DFT results

crystal	symmetry	system	theory	remark	result
IrSr2	No. 225	-	TM	-	mean Fermi velocity 3.447 10⁵ m/s
AlMgZr2	No. 65	at the lattice parameters of Zr2ZnAl	N12-SX	doubtful	mean Fermi velocity 4.522 10⁵ m/s
Sr2IrZn	R3m	-	optB86b-vdW	doubtful	mean Fermi velocity 3.768 10⁵ m/s
PdAg3	Pm-3m	-	r²SCAN	-	mean Fermi velocity 9.818 10⁵ m/s; Drude plasma energy (mean over directions) 7.415 eV; resistivity times mean free path, ρλ (mean over directions) 9.993 10⁻¹⁶ Ω m²
NiCuAl2	R3m	-	r²SCAN	doubtful	mean Fermi velocity 6.153 10⁵ m/s
CuV2Si	No. 123	at the lattice parameters of V2CuAl	rMS-RPBEl	doubtful	mean Fermi velocity 3.792 10⁵ m/s
YRhC2	Amm2	-	SCAN	doubtful	mean Fermi velocity 3.682 10⁵ m/s
CdRh2Ba	No. 166	-	PBEsol	doubtful	mean Fermi velocity 2.471 10⁵ m/s
Zr2CuGe	P4/mmm	on the lattice of Ti2CuGe	LDA	doubtful	mean Fermi velocity 3.607 10⁵ m/s
Pt3Rh	No. 123	-	r²SCAN+SOC	doubtful	mean Fermi velocity 2.938 10⁵ m/s
AuLa2	No. 225	-	PBEsol	doubtful	mean Fermi velocity 2.941 10⁵ m/s
CaPtLi2	P4/mmm	on the lattice of CaPtAu2	BLYP	doubtful	mean Fermi velocity 5.118 10⁵ m/s